Relaxed structures from a DFT study of the ligand transfer F* + SiHCl(CH3)2 → H* + SiFCl(CH3)2, which hands H to a top Zn atom (originally bonded to 5 F) on ZnF2(110)

They can include metastable forms and reference structures, such as a clean host or a free molecule. Learned potentials proposed many of the starting structures, and made any amorphous part.

A slab (C2ClF96H7SiZn48), relaxed in r2SCAN+rVV10 with the first 40 atoms held:
155
Lattice="13.2354 0 0 6.6177 12.4841 0 0 0 25" pbc="T T F"
F 0.038 0 6
F 6.654 0 6
F 6.655 3.121 6
F 13.273 3.121 6
F 6.655 6.242 6
F 13.272 6.242 6
F 6.656 9.364 6
F 13.272 9.363 6
F 4.474 1.561 6.997
F 11.092 1.561 6.997
F 4.474 4.682 6.997
F 11.091 4.682 6.997
F 4.474 7.803 6.997
F 11.091 7.803 6.997
F 11.091 10.924 6.997
F 17.709 10.924 6.997
Zn 6.56 1.561 7.133
Zn 13.178 1.561 7.133
Zn 6.56 4.682 7.133
Zn 13.178 4.682 7.133
Zn 6.56 7.803 7.133
Zn 13.178 7.803 7.133
Zn 6.56 10.924 7.133
Zn 13.178 10.924 7.133
F 2.024 1.561 7.246
F 8.642 1.561 7.245
F 8.642 4.682 7.246
F 15.259 4.682 7.246
F 8.642 7.803 7.246
F 15.259 7.803 7.245
F 8.642 10.924 7.246
F 15.259 10.924 7.246
Zn 3.267 0 7.311
Zn 9.885 0 7.311
Zn 3.267 3.121 7.311
Zn 9.884 3.121 7.311
Zn 9.884 6.242 7.311
Zn 16.502 6.242 7.311
Zn 9.884 9.363 7.311
Zn 16.502 9.363 7.311
F 6.463 0 8.56
F 13.08 0.001 8.56
F 6.465 3.124 8.56
F 13.082 3.123 8.559
F 6.464 6.241 8.56
F 13.081 6.242 8.558
F 6.463 9.364 8.559
F 13.08 9.362 8.559
F 3.404 0.001 9.263
F 10.022 0.013 9.263
F 3.401 3.122 9.265
F 10.012 3.135 9.278
F 3.402 6.243 9.265
F 10.016 6.221 9.273
F 10.025 9.358 9.261
F 16.64 9.363 9.262
F 1.325 1.558 10.439
F 14.56 4.683 10.445
F 7.935 7.804 10.444
F 14.561 7.804 10.439
F 7.939 10.927 10.44
F 14.556 10.922 10.438
F 7.934 1.559 10.453
F 7.935 4.682 10.484
Zn 9.928 7.794 10.55
Zn 9.927 10.927 10.547
Zn 16.545 10.923 10.541
Zn 13.233 0 10.563
Zn 3.308 1.562 10.557
Zn 9.925 1.573 10.575
Zn 6.614 3.119 10.557
Zn 13.234 3.119 10.556
Zn 3.309 4.682 10.554
Zn 9.927 4.674 10.625
Zn 6.615 6.245 10.556
Zn 13.235 6.244 10.553
Zn 16.545 7.803 10.556
Zn 6.62 9.365 10.561
Zn 13.237 9.364 10.559
Zn 13.235 12.483 10.563
F 5.291 1.555 10.666
F 11.918 1.56 10.679
F 5.293 4.684 10.668
F 11.921 4.682 10.689
F 5.293 7.81 10.669
F 11.92 7.805 10.678
F 11.913 10.921 10.676
F 18.533 10.922 10.677
F 9.822 9.374 11.832
F 16.451 12.464 11.835
F 3.222 0.004 11.856
F 3.226 3.125 11.858
F 9.839 3.095 11.894
F 16.464 6.242 11.857
F 9.839 6.275 11.867
F 16.455 9.36 11.854
F 6.7 3.104 12.559
F 13.435 3.102 12.553
F 6.703 6.266 12.562
F 13.434 6.261 12.555
F 6.763 9.369 12.568
F 13.405 9.371 12.565
F 6.778 12.476 12.567
F 13.363 12.473 12.567
F 11.253 4.675 13.697
Zn 3.359 0.011 13.805
F 11.23 1.519 13.845
Zn 3.343 3.125 13.806
Zn 3.357 6.241 13.804
Zn 10.006 6.25 13.837
F 11.233 7.849 13.829
Zn 9.964 9.381 13.775
Zn 16.584 9.354 13.802
Zn 16.595 12.465 13.779
F 4.595 1.573 13.924
Zn 9.979 3.117 13.896
F 4.594 4.681 13.928
Zn 6.679 4.681 13.946
F 8.727 4.705 13.931
Zn 13.289 4.681 13.93
F 4.597 7.799 13.922
F 11.215 10.932 13.89
F 17.836 10.906 13.895
Zn 6.684 1.561 13.996
Zn 13.287 1.561 13.992
Zn 6.687 7.805 13.986
Zn 13.293 7.807 13.976
Zn 6.679 10.925 13.994
Zn 13.296 10.924 13.994
F 8.746 1.508 14.05
F 2.141 1.566 14.132
F 15.373 4.691 14.127
F 8.763 7.834 14.101
F 15.376 7.792 14.139
F 8.764 10.94 14.126
F 15.38 10.909 14.126
F 13.217 0.002 15.139
F 6.652 3.139 15.131
F 13.203 3.144 15.118
F 6.638 6.232 15.134
F 13.146 6.23 15.115
F 6.604 9.361 15.138
F 13.212 9.357 15.136
F 13.201 12.483 15.139
H 10.244 6.061 15.701
Cl 10.09 3.239 16.377
Si 10.144 5.262 16.976
H 7.714 5.493 17.087
H 12.554 5.208 17.318
C 8.54 5.647 17.785
C 11.699 5.5 17.928
H 8.525 6.694 18.099
H 11.816 6.553 18.195
H 8.388 5.018 18.664
H 11.686 4.905 18.843

A slab (C2ClF96H7SiZn48), relaxed in r2SCAN+rVV10 with the first 40 atoms held:
155
Lattice="13.2354 0 0 6.6177 12.4841 0 0 0 25" pbc="T T F"
F 0.038 0 6
F 6.654 0 6
F 6.655 3.121 6
F 13.273 3.121 6
F 6.655 6.242 6
F 13.272 6.242 6
F 6.656 9.364 6
F 13.272 9.363 6
F 4.474 1.561 6.997
F 11.092 1.561 6.997
F 4.474 4.682 6.997
F 11.091 4.682 6.997
F 4.474 7.803 6.997
F 11.091 7.803 6.997
F 11.091 10.924 6.997
F 17.709 10.924 6.997
Zn 6.56 1.561 7.133
Zn 13.178 1.561 7.133
Zn 6.56 4.682 7.133
Zn 13.178 4.682 7.133
Zn 6.56 7.803 7.133
Zn 13.178 7.803 7.133
Zn 6.56 10.924 7.133
Zn 13.178 10.924 7.133
F 2.024 1.561 7.246
F 8.642 1.561 7.245
F 8.642 4.682 7.246
F 15.259 4.682 7.246
F 8.642 7.803 7.246
F 15.259 7.803 7.245
F 8.642 10.924 7.246
F 15.259 10.924 7.246
Zn 3.267 0 7.311
Zn 9.885 0 7.311
Zn 3.267 3.121 7.311
Zn 9.884 3.121 7.311
Zn 9.884 6.242 7.311
Zn 16.502 6.242 7.311
Zn 9.884 9.363 7.311
Zn 16.502 9.363 7.311
F 6.463 0 8.56
F 13.08 0.001 8.56
F 6.463 3.121 8.559
F 13.08 3.123 8.559
F 6.464 6.244 8.559
F 13.081 6.243 8.558
F 6.464 9.361 8.56
F 13.082 9.362 8.559
F 10.022 0 9.263
F 3.406 3.123 9.262
F 10.024 3.127 9.261
F 3.403 6.242 9.264
F 10.016 6.263 9.274
F 10.013 9.349 9.277
F 16.637 9.363 9.265
F 10.024 12.473 9.262
F 1.321 1.564 10.437
F 7.94 1.557 10.439
F 7.935 4.681 10.443
F 14.561 4.682 10.438
F 14.56 7.802 10.445
F 14.561 10.927 10.439
Zn 3.31 1.563 10.541
Zn 9.927 1.558 10.547
F 7.935 7.802 10.483
F 7.934 10.925 10.452
Zn 6.616 0 10.562
Zn 13.235 0.003 10.562
Zn 6.621 3.12 10.561
Zn 13.237 3.121 10.559
Zn 3.31 4.683 10.556
Zn 9.928 4.691 10.552
Zn 6.615 6.24 10.555
Zn 13.235 6.241 10.554
Zn 9.927 7.808 10.624
Zn 16.545 7.803 10.555
Zn 6.614 9.366 10.557
Zn 13.234 9.366 10.556
Zn 9.926 10.912 10.572
Zn 16.543 10.923 10.558
F 5.298 1.563 10.676
F 11.913 1.564 10.675
F 5.294 4.675 10.669
F 11.92 4.68 10.678
F 5.293 7.801 10.669
F 11.922 7.802 10.69
F 11.919 10.925 10.679
F 18.526 10.929 10.665
F 3.215 0.021 11.83
F 9.822 3.111 11.834
F 3.219 3.126 11.853
F 9.838 6.209 11.869
F 16.464 6.244 11.857
F 9.839 9.389 11.89
F 16.462 9.361 11.858
F 16.457 12.481 11.856
F 0.127 0.012 12.565
F 6.78 0.009 12.567
F 6.766 3.116 12.567
F 13.405 3.115 12.563
F 6.703 6.218 12.561
F 13.434 6.224 12.557
F 6.699 9.38 12.56
F 13.434 9.382 12.555
F 11.252 7.809 13.699
Zn 3.361 0.022 13.775
Zn 3.348 3.132 13.802
Zn 9.963 3.105 13.777
F 11.231 4.637 13.831
Zn 3.355 6.244 13.804
Zn 10.006 6.236 13.842
Zn 16.578 9.36 13.807
F 11.23 10.968 13.837
Zn 16.594 12.474 13.805
F 4.6 1.58 13.889
F 11.215 1.554 13.889
F 4.596 4.687 13.921
F 4.593 7.805 13.928
Zn 6.679 7.802 13.945
F 8.726 7.779 13.931
Zn 13.287 7.803 13.934
Zn 9.978 9.37 13.889
F 17.831 10.912 13.924
Zn 6.679 1.557 13.993
Zn 13.296 1.558 13.989
Zn 6.687 4.679 13.987
Zn 13.292 4.678 13.979
Zn 6.684 10.921 13.998
Zn 13.287 10.922 13.991
F 8.744 10.981 14.035
F 8.763 1.546 14.129
F 2.145 1.576 14.124
F 8.763 4.652 14.108
F 15.375 4.694 14.14
F 15.372 7.795 14.128
F 15.376 10.92 14.132
F 13.202 0 15.138
F 6.599 3.122 15.136
F 13.215 3.123 15.133
F 6.638 6.252 15.134
F 13.142 6.254 15.118
F 6.652 9.343 15.132
F 13.199 9.34 15.12
F 13.211 12.481 15.138
H 10.243 6.456 15.717
Cl 10.08 9.287 16.364
Si 10.133 7.27 16.983
H 7.7 7.075 17.094
H 12.54 7.347 17.352
C 8.523 6.9 17.789
C 11.679 7.053 17.954
H 8.49 5.851 18.094
H 11.799 6.004 18.232
H 8.385 7.523 18.675
H 11.65 7.656 18.864

A slab (C2ClF96H7SiZn48), relaxed in r2SCAN+rVV10 with the first 40 atoms held:
155
Lattice="13.2354 0 0 6.6177 12.4841 0 0 0 25" pbc="T T F"
F 0.038 0 6
F 6.654 0 6
F 6.655 3.121 6
F 13.273 3.121 6
F 6.655 6.242 6
F 13.272 6.242 6
F 6.656 9.364 6
F 13.272 9.363 6
F 4.474 1.561 6.997
F 11.092 1.561 6.997
F 4.474 4.682 6.997
F 11.091 4.682 6.997
F 4.474 7.803 6.997
F 11.091 7.803 6.997
F 11.091 10.924 6.997
F 17.709 10.924 6.997
Zn 6.56 1.561 7.133
Zn 13.178 1.561 7.133
Zn 6.56 4.682 7.133
Zn 13.178 4.682 7.133
Zn 6.56 7.803 7.133
Zn 13.178 7.803 7.133
Zn 6.56 10.924 7.133
Zn 13.178 10.924 7.133
F 2.024 1.561 7.246
F 8.642 1.561 7.245
F 8.642 4.682 7.246
F 15.259 4.682 7.246
F 8.642 7.803 7.246
F 15.259 7.803 7.245
F 8.642 10.924 7.246
F 15.259 10.924 7.246
Zn 3.267 0 7.311
Zn 9.885 0 7.311
Zn 3.267 3.121 7.311
Zn 9.884 3.121 7.311
Zn 9.884 6.242 7.311
Zn 16.502 6.242 7.311
Zn 9.884 9.363 7.311
Zn 16.502 9.363 7.311
F 6.463 -0.001 8.561
F 13.081 0 8.561
F 6.465 3.123 8.56
F 13.083 3.122 8.56
F 6.464 6.24 8.56
F 13.082 6.242 8.558
F 6.463 9.364 8.559
F 13.08 9.362 8.559
F 3.405 0.001 9.263
F 10.023 0.011 9.263
F 3.402 3.121 9.265
F 10.013 3.134 9.277
F 3.403 6.242 9.264
F 10.017 6.221 9.273
F 10.026 9.358 9.261
F 16.641 9.362 9.262
F 1.326 1.557 10.439
F 14.56 4.682 10.445
F 7.935 7.804 10.444
F 14.562 7.804 10.438
F 7.94 10.927 10.44
F 14.557 10.921 10.437
F 7.935 1.559 10.452
F 7.936 4.682 10.484
Zn 9.928 10.927 10.547
Zn 16.546 10.922 10.542
Zn -0.001 0 10.564
Zn 3.309 1.562 10.557
Zn 9.926 1.571 10.574
Zn 6.615 3.118 10.557
Zn 13.234 3.118 10.556
Zn 3.31 4.681 10.555
Zn 9.927 4.674 10.622
Zn 6.616 6.245 10.555
Zn 13.235 6.243 10.553
Zn 9.929 7.795 10.552
Zn 16.546 7.802 10.556
Zn 6.621 9.365 10.56
Zn 13.237 9.364 10.56
Zn 13.236 12.482 10.563
F 5.291 1.554 10.666
F 11.919 1.559 10.679
F 5.293 4.683 10.668
F 11.922 4.682 10.689
F 5.294 7.81 10.668
F 11.921 7.805 10.678
F 11.914 10.921 10.677
F 18.534 10.921 10.677
F 9.823 9.375 11.832
F 16.452 12.462 11.834
F 3.222 0.004 11.856
F 3.227 3.124 11.859
F 9.842 3.093 11.891
F 16.465 6.242 11.857
F 9.84 6.274 11.866
F 16.455 9.359 11.854
F 6.699 3.103 12.559
F 13.433 3.101 12.554
F 6.701 6.268 12.56
F 13.433 6.259 12.554
F 6.763 9.37 12.568
F 13.407 9.371 12.565
F 6.778 12.476 12.569
F 13.364 12.473 12.568
F 11.252 4.675 13.702
Zn 3.36 0.011 13.804
F 11.229 1.519 13.85
Zn 3.344 3.125 13.807
Zn 3.355 6.241 13.804
Zn 10.002 6.249 13.837
F 11.232 7.847 13.826
Zn 9.966 9.381 13.778
Zn 16.584 9.353 13.803
Zn 16.596 12.464 13.779
F 4.596 1.573 13.925
Zn 9.978 3.117 13.893
F 4.594 4.682 13.929
Zn 6.678 4.681 13.943
F 8.723 4.703 13.92
Zn 13.288 4.68 13.929
F 4.596 7.799 13.924
F 11.216 10.932 13.887
F 17.836 10.906 13.894
F 8.745 1.506 14.046
Zn 6.685 1.562 14
Zn 13.287 1.561 13.995
Zn 6.686 7.806 13.989
Zn 13.292 7.807 13.976
Zn 6.681 10.925 13.993
Zn 13.296 10.924 13.995
F 2.142 1.565 14.133
F 15.373 4.689 14.126
F 8.762 7.836 14.097
F 15.375 7.792 14.138
F 8.766 10.94 14.129
F 15.38 10.909 14.128
F 13.218 0.001 15.14
F 6.651 3.141 15.132
F 13.199 3.146 15.12
F 6.642 6.231 15.133
F 13.148 6.229 15.114
F 6.605 9.361 15.14
F 13.208 9.356 15.137
F 13.197 12.482 15.141
H 10.216 6.058 15.693
Cl 10.057 3.236 16.378
Si 10.115 5.261 16.97
H 7.682 5.44 17.091
H 12.528 5.245 17.284
C 8.508 5.648 17.773
C 11.674 5.503 17.913
H 8.468 6.709 18.035
H 11.776 6.549 18.211
H 8.378 5.058 18.682
H 11.686 4.878 18.808

A slab (F95HZn48), relaxed in r2SCAN+rVV10 with the first 40 atoms held:
144
Lattice="13.2354 0 0 6.6177 12.4841 0 0 0 25" pbc="T T F"
F 0.038 0 6
F 6.654 0 6
F 6.655 3.121 6
F 13.273 3.121 6
F 6.655 6.242 6
F 13.272 6.242 6
F 6.656 9.364 6
F 13.272 9.363 6
F 4.474 1.561 6.997
F 11.092 1.561 6.997
F 4.474 4.682 6.997
F 11.091 4.682 6.997
F 4.474 7.803 6.997
F 11.091 7.803 6.997
F 11.091 10.924 6.997
F 17.709 10.924 6.997
Zn 6.56 1.561 7.133
Zn 13.178 1.561 7.133
Zn 6.56 4.682 7.133
Zn 13.178 4.682 7.133
Zn 6.56 7.803 7.133
Zn 13.178 7.803 7.133
Zn 6.56 10.924 7.133
Zn 13.178 10.924 7.133
F 2.024 1.561 7.246
F 8.642 1.561 7.245
F 8.642 4.682 7.246
F 15.259 4.682 7.246
F 8.642 7.803 7.246
F 15.259 7.803 7.245
F 8.642 10.924 7.246
F 15.259 10.924 7.246
Zn 3.267 0 7.311
Zn 9.885 0 7.311
Zn 3.267 3.121 7.311
Zn 9.884 3.121 7.311
Zn 9.884 6.242 7.311
Zn 16.502 6.242 7.311
Zn 9.884 9.363 7.311
Zn 16.502 9.363 7.311
F 6.465 0.002 8.561
F 13.082 -0.001 8.561
F 6.461 3.121 8.555
F 13.083 3.121 8.561
F 6.46 6.242 8.555
F 13.084 6.243 8.561
F 6.464 9.362 8.561
F 13.082 9.365 8.561
F 10.015 0.005 9.267
F 3.406 3.121 9.265
F 10.021 3.119 9.265
F 3.406 6.244 9.265
F 10.021 6.244 9.265
F 10.015 9.359 9.267
F 16.638 9.366 9.266
F 10.021 12.482 9.266
F 1.324 1.557 10.443
F 7.94 4.682 10.432
F 14.563 4.682 10.442
F 14.56 7.807 10.443
F 7.937 1.56 10.451
Zn 6.619 3.122 10.548
Zn 6.619 6.242 10.548
F 7.937 7.804 10.451
F 7.938 10.924 10.458
F 14.556 10.925 10.457
Zn 6.614 -0.001 10.563
Zn 13.232 0.002 10.562
Zn 3.309 1.559 10.56
Zn 9.926 1.565 10.57
Zn 13.238 3.121 10.564
Zn 3.311 4.682 10.559
Zn 9.934 4.681 10.553
Zn 13.239 6.243 10.564
Zn 9.926 7.799 10.57
Zn 16.545 7.805 10.56
Zn 6.614 9.364 10.563
Zn 13.232 9.362 10.562
Zn 9.925 10.921 10.563
Zn 16.543 10.928 10.562
F 5.298 1.566 10.678
F 11.913 1.566 10.675
F 5.298 4.682 10.674
F 11.918 4.682 10.674
F 5.298 7.797 10.677
F 11.913 7.798 10.676
F 11.912 10.923 10.669
F 18.53 10.924 10.668
F 3.23 0 11.857
F 9.847 0.004 11.858
F 3.229 3.121 11.856
F 9.813 3.131 11.857
F 9.812 6.233 11.857
F 16.464 6.243 11.856
F 9.846 9.36 11.858
F 16.467 9.364 11.857
F 0.123 0.004 12.562
F 6.739 0.004 12.565
F 6.774 3.145 12.555
F 13.407 3.114 12.559
F 6.775 6.219 12.555
F 13.407 6.25 12.559
F 6.741 9.36 12.566
F 13.359 9.359 12.562
Zn 9.991 0.044 13.811
Zn 3.321 3.112 13.81
Zn 9.84 3.231 13.821
F 11.258 4.683 13.842
Zn 9.843 6.133 13.821
Zn 3.321 6.252 13.81
Zn 9.992 9.32 13.811
Zn 16.586 9.38 13.811
Zn 9.966 12.468 13.811
F 4.592 1.573 13.915
F 11.161 1.658 13.905
F 4.588 4.682 13.911
Zn 6.65 4.682 13.942
F 11.163 7.706 13.902
F 4.593 7.79 13.913
F 11.204 10.908 13.891
F 17.822 10.942 13.893
Zn 6.665 1.552 13.996
Zn 13.254 1.576 13.986
Zn 13.288 4.682 13.998
Zn 6.666 7.811 13.996
Zn 13.255 7.788 13.986
Zn 6.676 10.928 13.993
Zn 13.294 10.92 13.993
F 2.135 1.534 14.103
F 8.73 1.573 14.082
F 15.379 4.682 14.108
F 8.732 7.791 14.086
F 15.371 7.831 14.103
F 8.758 10.894 14.105
F 15.376 10.953 14.103
H 8.882 4.681 14.151
F 13.172 0.012 15.116
F 13.267 3.122 15.137
F 6.693 3.15 15.102
F 6.694 6.213 15.102
F 13.268 6.243 15.137
F 6.571 9.368 15.132
F 13.164 9.353 15.115
F 13.191 12.48 15.133
